Simulation summary

We ran r2SCAN with spin–orbit coupling on holes in SnP4 [P21/c] (remark: The undoped crystal's own electrons and holes change the coefficient by 10 μV/K or more up to 10²⁰ per cm³ at 300 K, up to 10²⁰ at 600 K and up to 10²¹ at 900 K, and the second set's often at heavier doping and lower temperature too. Those values, of which some even have their sign reversed, hang on the overlap, and on giving electrons and holes the same relaxation time. r2SCAN can close a real gap. HSE06 gives these bands no gap) and found that its absolute Seebeck coefficient S(T = 300 K) at doping level N = 1e+18 cm⁻³ is -27 uV/K, its absolute Seebeck coefficient S(T = 300 K) at doping level N = 1e+19 cm⁻³ is -27 uV/K, its absolute Seebeck coefficient S(T = 300 K) at doping level N = 1e+20 cm⁻³ is -18 uV/K and its absolute Seebeck coefficient S(T = 300 K) at doping level N = 1e+21 cm⁻³ is 27 uV/K. When ilmenite-type CuVO3 [R-3, #148] is calculated with r2SCAN with spin–orbit coupling (remark: The undoped crystal's own electrons and holes change the coefficient by 10 μV/K or more up to 10¹⁹ per cm³ at 600 K and up to 10²⁰ at 900 K, and the second set's often at heavier doping and lower temperature too. Those values, of which some even have their sign reversed, hang on the gap, and on giving electrons and holes the same relaxation time. r2SCAN usually makes a gap too narrow. HSE06 gives these bands a gap of 1.43 eV), the Seebeck coefficient S_a of the undoped material at 600 K is -220 uV/K, the Seebeck coefficient S_a of the undoped material at 900 K is -142 uV/K, the intrinsic S_cc(600 K) is 64 uV/K and the intrinsic S_cc(900 K) is 23 uV/K. When LaAu3Sc4O12 [Im-3] is calculated with r²SCAN, the static dielectric constant κ is 19. When holes in SrLuCuS3 [Cmcm, #63] is calculated with r2SCAN with spin–orbit coupling, the absolute Seebeck coefficient S(T = 300 K) at doping level N = 1e+18 cm⁻³ is 524 uV/K, the absolute Seebeck coefficient S(T = 300 K) at doping level N = 1e+19 cm⁻³ is 330 uV/K, the absolute Seebeck coefficient S(T = 300 K) at doping level N = 1e+20 cm⁻³ is 169 uV/K and the absolute Seebeck coefficient S(T = 300 K) at doping level N = 1e+21 cm⁻³ is 68 uV/K. We ran r2SCAN with spin–orbit coupling on electrons in La3Ge3Cl2 [C2/m] (remark: The undoped crystal's own electrons and holes change the coefficient by 10 μV/K or more up to 10²¹ per cm³ at 300 K, up to 10²¹ at 600 K and up to 10²¹ at 900 K, and the second set's often at heavier doping and lower temperature too. Those values hang on the overlap, and on giving electrons and holes the same relaxation time. r2SCAN can close a real gap. HSE06 gives these bands no gap) and found that its absolute Seebeck coefficient S(T = 900 K) at doping level N = 1e+18 cm⁻³ is -32 uV/K, its absolute Seebeck coefficient S(T = 900 K) at doping level N = 1e+19 cm⁻³ is -32 uV/K, its absolute Seebeck coefficient S(T = 900 K) at doping level N = 1e+20 cm⁻³ is -31 uV/K and its absolute Seebeck coefficient S(T = 900 K) at doping level N = 1e+21 cm⁻³ is -26 uV/K. We ran r²SCAN on MnAlSi [I4mm, #107] and found that its root-mean-square displacement of manganese along the c axis at 298 K is 0.055 Å, its root mean square atomic displacement (Mn, ⊥ c, 298 K) is 0.047 Å, its root-mean-square displacement of aluminum along the c axis at 298 K is 0.057 Å, its root mean square atomic displacement (Al, ⊥ c, 298 K) is 0.066 Å, its root-mean-square displacement of silicon along the c axis at 298 K is 0.062 Å and its root mean square atomic displacement (Si, ⊥ c, 298 K) is 0.062 Å. When In2CrF4 [P2/m, #10] is calculated with r2SCAN+U+rVV10 (remark: has imaginary modes; without LO-TO splitting), the highest phonon wavenumber at q = 0 (without LO–TO splitting) is 419 cm^-1. When ErTaO4 [C2/c] is calculated with r²SCAN, the static dielectric constant κ is 19. When CaMg(TeO3)2 [C2/c, #15] is calculated with r²SCAN, the root-mean-square displacement of Ca along one axis at 0 K is 0.050 Å, the root-mean-square displacement of Mg along one axis at 0 K is 0.056 Å, the root-mean-square displacement of Te along one axis at 0 K is 0.040 Å and the root-mean-square displacement of O along one axis at 0 K is 0.067 Å. We ran r²SCAN on Pt5TlSi [P4/mmm, #123] and found that its pressure shift rate of the highest-frequency vibrational mode is 3.3 cm-1/GPa, its mode Grüneisen parameter γ(ω_max) is 1.83, its lowest Grüneisen parameter among modes from 50 cm-1 upward is 1.83 and its B is 206 GPa. When SrMnSbF [P4/nmm, #129] (at T = 300 K) is calculated with r²SCAN, the lattice thermal conductivity along the a axis within a single 100 nm grain is 3.2 W/(m K), the intragranular κ_lat along the b axis (grain size 100 nm) is 3.2 W/(m K) and the lattice thermal conductivity along the c axis within a single 100 nm grain is 1.9 W/(m K). We ran r2SCAN with spin–orbit coupling on holes in double perovskite LiBa2ReO6 [Fm-3m] and found that its absolute Seebeck coefficient S(T = 900 K) at doping level N = 1e+18 cm⁻³ is 874 uV/K, its absolute Seebeck coefficient S(T = 900 K) at doping level N = 1e+19 cm⁻³ is 675 uV/K, its absolute Seebeck coefficient S(T = 900 K) at doping level N = 1e+20 cm⁻³ is 477 uV/K and its absolute Seebeck coefficient S(T = 900 K) at doping level N = 1e+21 cm⁻³ is 278 uV/K. We ran r2SCAN+rVV10 on TaSe3 [P2_1/m, #11] and found that its Ta a-axis RMS displacement at 298 K is 0.079 Å, its b-axis RMS displacement of Ta at 298 K is 0.069 Å, its root-mean-square displacement of tantalum along the c axis at 298 K is 0.077 Å, its Se a-axis RMS displacement at 298 K is 0.088 Å, its b-axis RMS displacement of Se at 298 K is 0.079 Å and its root-mean-square displacement of selenium along the c axis at 298 K is 0.089 Å. We ran r²SCAN on SrBiO(AsO4) [P-1, #2] (at T = 600 K) and found that its cubic-to-harmonic force ratio in percent at classical thermal displacements is 22, its percentage share of four-phonon interactions in the scattering of heat-conducting phonons is 15 and its percentage contribution of tunneling to thermal conductivity is 23. When n-type carriers in AgAu3S2 [R-3m, #166] is calculated with r2SCAN with spin–orbit coupling, the peak relaxation-time-normalized power factor at 300 K with S at least 100 μV K⁻¹ in absolute value is 4.6 ×10¹⁰ W/(m K² s). When HgCd2S3 [Cmc2_1, #36] is calculated with r2SCAN+rVV10 and r2SCAN, the single-crystal elastic constant C11 is 83.2 GPa, the single-crystal elastic constant C12 is 55.1 GPa, the single-crystal elastic constant C13 is 48.0 GPa, the single-crystal elastic constant C22 is 83.4 GPa, the single-crystal elastic constant C23 is 48.3 GPa and the single-crystal elastic constant C33 is 94.4 GPa.